| Crystal | Symmetry | System | Theory | Mean distance from N to 2 O neighbours (for the defect's N) [Å] |
|---|---|---|---|---|
| cubic yttrium(III) oxide | - | nitrogen-for-oxygen substitution (NO), defect charge +4, C1 point symmetry | RPBE at r²SCAN's lattice | 1.381 |
| hafnium zirconate (HfZrO4) | #7 | nitrogen-scandium pair (NO–ScHf), polar ortho. phase, Hf and Zr (001) planes stacked alternately, O site of coordination number 3, net charge +3, C1 defect symmetry | HSE06 at r²SCAN's lattice | 1.340 |